Simulation summary

Calculations on orthorhombic Zr2CaTeO8 (Cmmm) (+3% (001) biaxial strain, out-of-plane dimension fixed) with AM05 yield a calculated minimum direct band gap of 2.245 eV. Calculations on orthorhombic GaInPSb (Pmm2) with GW (G0W0 from r2SCAN) yield a calculated minimum direct band gap of 0.579 eV. With M06-SX, we obtain for rhombohedral AuSr2P (R-3m) a calculated minimum direct band gap of 1.070 eV and a hole effective mass (harmonic mean over directions) of 0.689 mₑ. Calculations on orthorhombic PtK2As2 (Cmcm) (keeping the K2PtP2 lattice) with DFT-HSE06 yield a calculated minimum direct band gap of 1.092 eV. Calculations on Sc2InN3 (Immm) with DFT-r2SCAN yield a calculated minimum direct band gap of 2.085 eV. Calculations on Cs2AuCl (R-3m) with B1WC yield a calculated minimum direct band gap of 4.025 eV. With DD-PBE0, we obtain for triclinic NbS2IBr (P-1) a calculated minimum direct band gap of 2.526 eV. In experiments on unstrained BeO (P63mc), the band gap is 10.4 eV. With GW (G0W0 from r2SCAN), we obtain for BeO (P42/mnm) (+2% biaxial strain in the (110) plane, other dimensions held) a calculated minimum direct band gap of 9.924 eV. With r2SCAN50, we obtain for rhombohedral GaIn6P7 (R3m) a calculated minimum direct band gap of 3.642 eV. Calculations on wurtsalt ZrZnN2 (at 5 gigapascals) with CAM-B3LYP yield a calculated minimum direct band gap of 6.974 eV. With DFT-HSE06, we obtain for CdHg2MgS4 (Cm) a calculated minimum direct band gap of 1.600 eV. Calculations on orthorhombic InCuSiO4 (Imma) with DFT-HSE06 yield a calculated minimum direct band gap of 1.586 eV. With HSEsol+SOC, we obtain for monoclinic In4BAs3Sb2 (Cm) a calculated minimum direct band gap of 0.278 eV. With DFT-PBEsol, we obtain for cubic HgCd3S4 (P-43m) a calculated minimum direct band gap of 0.589 eV. With DFT-HSE06, we obtain for orthorhombic PbHfO4 (Pmmm) (keeping the HfSnO4 lattice) a calculated minimum direct band gap of 2.509 eV. Calculations on tetragonal MgS (P4_2/mnm) (keeping the MgSe lattice) with DFT-PBEsol yield a calculated minimum direct band gap of 2.683 eV. With DFT-r2SCAN, we obtain for rhombohedral ZnCdTe2 (R3m) a calculated minimum direct band gap of 1.242 eV. With DFT-PBEsol, we obtain for GeSi9 (Imm2) a calculated minimum direct band gap of 0.644 eV. With r2SCANh, we obtain for K2HSCl (P21/m) (on the lattice of K2HSBr) a calculated minimum direct band gap of 4.574 eV. Calculations on monoclinic Ge3O4 (P2_1/c) (+1.5% strain applied along the [001] axis) with optB88-vdW yield a calculated minimum direct band gap of 3.028 eV. With DFT-HSE06, we obtain for trigonal InLiCs2F6 (P-3m1) a calculated minimum direct band gap of 7.810 eV. Calculations on orthorhombic Ga3In2P3Se3 (Pmm2) with AM05 yield a calculated minimum direct band gap of 0.412 eV. Measurements on unstrained PbTe (rocksalt, Fm-3m) find a smallest direct gap of 0.32 eV (300 K). With DFT-HSE06, we obtain for hexagonal PbTe (P6_3/mmc) (-1.6% strain applied along the [11-20] axis) a calculated minimum direct band gap of 0.510 eV, an energy relative to the unstrained structure of 1.113 meV per atom and a tension-positive uniaxial stress of -0.628 GPa. Calculations on tetragonal KNa2PS4 (I-42m) (keeping the Na2TlPS4 lattice) with DD-r2SCANH yield a calculated minimum direct band gap of 4.961 eV. Calculations on CeNI (P4/nmm) with rVV10 yield a calculated minimum direct band gap of 1.096 eV. With WC, we obtain for CaCl2-type PtO2 (-1.5% strain applied along the [001] axis) a calculated minimum direct band gap of 0.938 eV. With DFT-PBEsol, we obtain for rhombohedral TlLi2AsBr6 (R-3) (keeping the Li2TlSbBr6 lattice) a calculated minimum direct band gap of 2.446 eV. Calculations on orthorhombic ZrAl2O5 (Cmcm) (+1% (001) biaxial strain, out-of-plane dimension fixed) with DFT-HSE06 yield a calculated minimum direct band gap of 6.597 eV. Calculations on BaAu2SiTe4 (I222) with DFT-r2SCAN yield a calculated minimum direct band gap of 0.534 eV. With r2SCAN50, we obtain for K2HfWO6 (Fm-3m) a calculated minimum direct band gap of 6.624 eV. Calculations on cubic Sr3PCl3 (Pm-3m) (keeping the Ca3PCl3 lattice) with DFT (LDA) yield a calculated minimum direct band gap of 0.608 eV. Calculations on mazorite (Ba3P2O8) with WC yield a calculated minimum direct band gap of 5.233 eV.